First-principles data

At the r2SCAN meta-GGA level, a Ga atom (bonded to 4 O and 1 H; to 6 O without the defect; 1.74 Å from the defect) at an O vacancy holding one H (charge -1; as H on metal; the missing O was bonded to 2 In, 1 Ga and 1 Zn; nearest metals Zn at 1.8 Å, In at 1.8 Å, Zn at 2.5 Å, In at 2.7 Å and In at 3.5 Å) in amorphous In-Ga-Zn oxide (In:Ga:Zn = 4:1:1) (remark: such values missed their lab check; a learned potential made the glass; it may ionize in a larger cell; metals trap two of the electrons, and in HSE06 such forms are almost never as stable as charge +1) shows a ⁷¹Ga NMR quadrupolar coupling parameter C_Q of -18.2 MHz and an asymmetry parameter of the nuclear quadrupole interaction of 0.25.
At the HSE06 on r2SCAN geometries level, a Ga atom (bonded to 4 O; 2.30 Å from the defect) at an O vacancy (charge +2; the missing O was bonded to 1 In, 1 Ga and 1 Zn; nearest metals Zn at 1.7 Å, In at 2.3 Å, Ga at 2.3 Å, Ga at 3.3 Å and Zn at 3.5 Å) in InGaZnO4 (amorphous, low density, 4.75 g/cm³) (remark: such values missed their lab check; a learned potential made the glass) shows a ⁷¹Ga NMR quadrupolar coupling parameter C_Q of 24.7 MHz.
At the HSE06 on r2SCAN geometries level, a Ga atom (bonded to 4 O at 1.78 to 1.88 Å) in amorphous InGaZnO_x (In/Ga/Zn molar ratio 2/1/1) (defect-free, quenched sample 5) (remark: such values missed their lab check; a learned potential made the glass) shows a ⁷¹Ga NMR quadrupolar coupling parameter C_Q of -18.9 MHz.
At the LAK on r2SCAN geometries level, a Ga atom (bonded to 4 O; 3.10 Å from the defect) at an O vacancy (charge 0; the missing O was bonded to 2 In and 1 Ga; nearest metals In at 1.7 Å, In at 1.7 Å, Ga at 2.6 Å, Ga at 3.1 Å and Ga at 3.3 Å) in amorphous indium gallium oxide with an atomic In:Ga ratio of 2:1 (remark: such values missed their lab check; a learned potential made the glass; it may ionize in a larger cell) shows a ⁷¹Ga NMR quadrupolar coupling parameter C_Q of 18.0 MHz.